Simulation summary

NbVIr$_{10}$ [C2/m], lattice fixed to that of ZrNbIr$_{10}$ by SCAN+rVV10 → density of states within about 0.4 eV of the Fermi level 0.675 states/eV per atom
PdPt$_5$B$_2$ [Immm] by MACE-MPA-0 (machine-learned potential) (remark: without LO-TO splitting) → highest zone-center phonon frequency 490 cm-1
RuNb$_3$C$_2$N$_2$ [P3m1] by GAM → formation energy 0.17 eV/atom
manganese silicon telluride [P-31c], under an applied pressure of 4.5 GPa by DFT-r2SCAN (remark: not the ground state) → net magnetic moment 1.04 μB/atom
manganese mononitride [I4/mmm], +1% (001) biaxial strain by PBEsol+SOC → calculated band gap 0.00 eV
MgHg$_2$Te$_3$ [P-3m1] by optB88-vdW (remark: doubtful: it includes the strain energy of another functional's geometry) → formation energy -0.25 eV/atom
Cd$_2$B$_2$SiO$_7$ [P-42$_1$m] by DFT-r2SCAN → mean electron effective mass 0.40 m_e
Sc$_2$GeSe$_4$ [C2/m] by MACE-MPA-0 (machine-learned potential) → shear modulus (Hill average) 26.67 GPa, Young's modulus (Hill average) 67.39 GPa, Poisson's ratio (Hill average) 0.263, longitudinal speed of sound in a polycrystal 4.246 km/s, transverse speed of sound in a polycrystal 2.407 km/s, elastic Debye temperature 273.8 K
Ti8Ru3Pd [P4/mmm] by DFT (LDA) (remark: doubtful: it includes the strain energy of another functional's geometry) → formation energy -0.51 eV/atom
TaMoCo8Al2 [P3m1] by SevenNet-l3i5 (machine-learned potential) → elastic constant C44 38.17 GPa, Poisson's ratio (Hill average) 0.367, longitudinal speed of sound in a polycrystal 5.554 km/s, transverse speed of sound in a polycrystal 2.542 km/s, elastic Debye temperature 370.3 K
chromium monoarsenide [I4$_1$md] by WC → net magnetic moment 1.49 μB/atom; vs observed: CrAs (zincblende, F-43m): saturation moment per atom 1.5 μB (film, 300 K, epitaxial on GaAs(001), field in plane, SQUID magnetometry)
CO2 [P42/mnm], at 1.5 GPa by DFT (LDA) → mean electron effective mass 1.09 m_e
C$_8$H$_6$Br$_4$ [P-1], under an applied pressure of 8 GPa by HSE06+D3 → calculated smallest direct gap 3.885 eV
ZrPd8 [I4/mmm] by DFT-r2SCAN → density 11.28 g/cm³, mean distance to the nearest neighbour 2.786 Å, lattice constant a 8.371 Å, lattice constant c 3.960 Å, mean distance from the Zr site to its 12 nearest neighbours 2.791 Å
VPt$_2$S$_2$Se$_4$ [P-3m1], FM by r2SCAN+D3(BJ) → calculated band gap 0.00 eV
V$_3$FeAl$_2$C$_2$ [P3m1], -1% (0001) biaxial strain by PET-OMat-S (machine-learned potential) → energy relative to the unstrained cell 2.431 meV/atom, mean in-plane stress, positive in tension -3.410 GPa
CrFe2Pd [Fm-3m] by vdW-DF-C09 (remark: not the ground state; doubtful: it includes the strain energy of another functional's geometry) → formation energy 0.27 eV/atom
Ba$_2$Cu$_2$BiSbF$_2$ [P4mm] by DFT-r2SCAN → density of states within about 0.2 eV of the Fermi level 0.347 states/eV per atom
Mn$_2$Fe$_3$Ni$_2$ [I4mm] by PET-OMat-S (machine-learned potential) → formation energy 0.00 eV/atom
ordered In$_{0.75}$Al$_{0.25}$P$_{0.5}$Sb$_{0.5}$ [Cm] by DFT-PBEsol → volume 28.2 Å³/atom
In2LaNaI6 [R3], -1.5% uniaxial strain along [0001] by DFT-PBEsol (remark: doubtful: two programs disagree under PBEsol) → mean electron effective mass 3.66 m_e
La$_2$Zn$_5$Al$_3$ [P-4m2], under an applied pressure of 4.5 GPa by HISS+SOC → volume 19.1 Å³/atom
C$_4$H$_5$BrClN$_3$ [P-1], +4.5% (001) biaxial strain by r2SCAN+rVV10 → mean electron effective mass 3.18 m_e
TaSnSe2 [P63/mmc] by r2SCAN+SOC → density of states within about 0.2 eV of the Fermi level 0.351 states/eV per atom